First-principles data

Calculations on orthorhombic In<sub>2</sub>NP in Pmc2<sub>1</sub> with PBE yield an incompressibility of 82 GPa.
With rSCAN, we obtain for Ni4GeSi in P-6m2 (remark: doubtful: it includes the strain energy of another functional's geometry) a ΔE<sub>f</sub> of -0.34 eV/atom.
Calculations on hexagonal Sr-Pb-Sn compound SrPbSn in P6<sub>3</sub>/mmc with MACE-MPA-0 (machine-learned potential) yield an incompressibility of 30 GPa.
With MACE-MPA-0 (machine-learned potential), we obtain for monoclinic TaNbCN in Cm (-3.6% uniaxial strain along [010], other dimensions held) an energy difference ΔE with respect to the unstrained lattice of 28.02 meV per atom and an applied uniaxial stress (σ > 0 for tension) of -23.38 GPa.
Calculations on face-centered cubic Co (+0.5% biaxial strain in the (110) plane) with MEAM (force field) yield an energy difference ΔE with respect to the unstrained lattice of 0.604 meV per atom and an average in-plane normal stress (+ tensile, − compressive) of 1.743 GPa.
Calculations on MgHg4S4Se in R3m with PBEsol yield a calculated bandgap of 0.00 eV.
With PBE, we obtain for orthorhombic NaTlO (sodium thallium oxide) in Pnma (at 8 GPa) a CBM effective mass of 0.24 m_e.
Calculations on tetragonal Cu<sub>2</sub>NF in P-4m2 with LDA yield an electronic density of states near the Fermi level (within about 0.2 eV) of 0.310 states/eV per atom and a Fermi velocity averaged over the Fermi surface of 3.705 10⁵ m/s.
With PBE, we obtain for cubic Ti<sub>3</sub>Sb (titanium antimonide) in Pm-3n (-1.6% uniaxial strain along [001]) a density of 6.248 g cm⁻³, an average nearest-neighbor distance of 2.662 Å, a minimum distance from Sb to its nearest neighbors of 2.888 Å, a longest center-to-vertex distance in the Sb coordination polyhedron of 2.925 Å and a mean transverse strain ε<sub>trans</sub> of 0.464 %.
Calculations on Mn2Fe5 in R-3m with MEAM (force field) yield an incompressibility of 161 GPa.
Calculations on trigonal Ge<sub>2</sub>As<sub>2</sub>Te<sub>5</sub> in P-3m1 with GW (G₀W₀@PBEsol) yield a calculated bandgap of 0.38 eV.
With r2SCAN, we obtain for GaAl3Sb2As2 in Pm (+2% uniaxial strain along [010]) a longest center-to-vertex distance in the As coordination polyhedron of 2.529 Å and a mean transverse strain ε<sub>trans</sub> of -0.458 %.
With PBEsol, we obtain for tetragonal PbZrO<sub>3</sub> (lead zirconium oxide) in P4mm (on the lattice of PbTiO3) (remark: without LO-TO splitting) a maximum zone-center phonon frequency (no LO-TO splitting) of 728 cm-1.
Calculations on monoclinic Co<sub>2</sub>S<sub>3</sub>O<sub>8</sub> in C2/c with PBE+U yield a unit-cell parameter a of 13.20 Å, a lattice constant b of 5.238 Å, a unit cell dimension c of 11.69 Å and an angle between the a and c axes of the conventional cell of 103.2 deg.
With PBE, we obtain for orthorhombic TiSiO<sub>4</sub> in Cmmm (+1% uniaxial strain along [001]) (remark: without LO-TO splitting) a maximum zone-center phonon frequency (no LO-TO splitting) of 824 cm-1.
Calculations on monoclinic GeSi<sub>3</sub> in P2/m (-0.5% uniaxial strain along [100]) with PBE yield an energy difference ΔE with respect to the unstrained lattice of 0.313 meV per atom and an applied uniaxial stress (σ > 0 for tension) of -0.925 GPa.